{"compound": "Nb2O5 in the amorphous state", "system": "reaction Nb-O + H2O → Nb-OH + H-O of one molecule with one Nb-O bond, attack on Nb bonded to 7 O, cleaving one typical 2.05 Å bond to O that bridges 2 Nb at 110°", "method": "r2SCAN+rVV10", "remark": "barely checked against measurements; a learned potential made the glass; other bonds change too; probably about 0.2 eV too low, to judge by coupled cluster on molecules; the search is unsure in glasses with a metal; the attacked bond doesn't fully break", "transition-state energy (relative to the free gas and the empty glass) [eV]": 0.61}
{"compound": "pristine W(110)", "system": "reaction Hf(NMe2)4 → C8H23HfN4* + H* (by C-H scission; Hf(NMe2)4 = tetrakis(dimethylamido)hafnium) at a full inhibitor layer of p-toluidine (bound by toluidine → C7H8N* + ½ H2; 2.0 per nm²), surface cell area 1.48 nm²", "method": "rev-vdW-DF2//r2SCAN+rVV10", "remark": "not checked against measurements; an unconfirmed saddle; the inhibitors move aside, over an unknown barrier", "transition-state energy (relative to the separated reactants) [eV]": 0.95, "activation barrier (from the adsorbed state) [eV]": 1.78, "shift of the transition-state energy by the inhibitor (inhibited less uninhibited surface, each at its best site) [eV]": 3.99}